Relaxed structures from a DFT study of the gas-phase protolysis Ni(Me-amd)2 + N2H4 → Ni(Me-amd)(NH2NH) + HMe-amd; HMe-amd: N,N'-dimethylacetamidine, Me-amd: N,N'-dimethylacetamidinate

They can include metastable forms and fragments. Learned potentials proposed many of the starting structures.

A free molecule (4 C, 12 H, 4 N and 1 Ni atoms, singlet), relaxed in ωB97X-D3(BJ):
21
pbc="F F F"
Ni 0.899 -0.563 0.926
C 0.664 -0.778 -2.278
H -0.107 -1.546 -2.491
H 0.601 -0.017 -3.077
H 1.646 -1.266 -2.374
N 0.544 -0.204 -0.962
C -0.486 0.552 -0.602
C -1.557 1.029 -1.547
H -1.104 1.476 -2.445
H -2.216 1.768 -1.075
H -2.169 0.175 -1.878
N -0.449 0.78 0.702
C -1.501 1.417 1.453
H -1.182 1.508 2.502
H -1.719 2.437 1.088
H -2.448 0.844 1.447
N 1.351 -1.109 2.624
H 1.95 -0.415 3.073
N 2.149 -1.766 1.645
H 3.141 -1.555 1.632
H 1.991 -2.767 1.636

The reactants' complex (8 C, 22 H, 6 N and 1 Ni atoms, singlet), relaxed in ωB97X-D3(BJ):
37
pbc="F F F"
Ni -0.591 -0.317 -0.566
C -3.682 -0.686 -0.251
H -4.591 -0.302 -0.747
H -3.652 -1.769 -0.448
H -3.806 -0.545 0.84
N -2.484 -0.075 -0.773
C -2.284 1.235 -0.808
C -3.302 2.292 -0.479
H -3.196 3.154 -1.153
H -3.14 2.652 0.55
H -4.327 1.905 -0.552
N -1.012 1.479 -1.102
C -0.411 2.772 -0.872
H -0.96 3.576 -1.395
H -0.359 3.037 0.201
H 0.615 2.769 -1.262
C 1.972 0.384 -1.628
H 2.727 -0.289 -2.079
H 1.222 0.595 -2.403
H 2.486 1.338 -1.403
N 1.302 -0.2 -0.481
C 2.005 -0.482 0.637
C 3.478 -0.109 0.644
H 3.976 -0.403 1.574
H 3.598 0.978 0.518
H 4.004 -0.588 -0.195
N 1.415 -1.059 1.651
C 2.148 -1.332 2.869
H 2.996 -2.033 2.733
H 1.466 -1.8 3.597
H 2.55 -0.421 3.354
N 0.211 -3.055 -0.695
H 0.734 -3.659 -0.064
H 0.906 -2.487 -1.17
N -0.539 -2.127 0.105
H -1.455 -2.526 0.269
H -0.018 -1.905 0.985
